Calculations on a neutral Al-on-Ga antisite in GaAl2P2As in Imm2 (30-atom cell) with HSE06@PBE yield a theoretical maximum gap around the Fermi energy of 2.104 eV and a theoretical gap between the highest occupied and lowest unoccupied levels of 2.104 eV.